C on Si's site near the interface of SiO2 on 4H-SiC(1-100), 1.1 Å into the 4H-SiC from interface 1, at a site bonded to 3 C + 1 O, Fermi level at the VBM of 4H-SiC, against graphite and Si by HSE06 (remark: one site in one model; not checked against measurements) -> formation energy (q = +1) 4.90 eV, formation energy (q = 0) 4.72 eV, formation energy (q = -1) 8.39 eV, formation energy (q = -2) 11.73 eV
pristine W(110), reaction HfCpCl3 → Hf(C5H5)Cl2* + Cl* (HfCpCl3 = trichloro(cyclopentadienyl)hafnium) at a full inhibitor layer of (dimethylamino)trimethylsilane (bound by SiMe3(NMe2) → SiC5H14N* + ½ H2; 2.0 per nm²), less one molecule per cell,, lateral cell area 1.48 nm², under 10 Pa of gas by transition-state theory on r²SCAN+rVV10 (remark: not checked against measurements; an upper limit; with estimated vibrations) -> log10(r$_{net}$ / s⁻¹) per site at 150 °C, competing reactions neglected 4.1, log10(r$_{net}$ / s⁻¹) per site at 250 °C, competing reactions neglected 4.1, log10(r$_{net}$ / s⁻¹) per site at 350 °C, competing reactions neglected 4.1
bare Cu(111) surface, C atom (bonded to 3 H and C) of intact adsorbed EtCOOH, at a coverage of 1.14/nm² by RPBE ΔSCF on r²SCAN+rVV10 geometries (remark: not checked against measurements; the hole is probably overscreened in this small cell; a charge-transfer final state, so the main line may lie higher) -> ΔBE (C 1s, adsorbate-free surface WF added) vs. C bonded to 3 H and C in EtCOOH gas -0.37 eV
GeCl$_3$(O$_2$CH)⁻(g) → GeCl$_3$(g) + O$_2$CH⁻(g) by ωB97M-V//ωB97X-D3(BJ) (remark: not checked against measurements) -> dissociation energy at 0 K 2.29 eV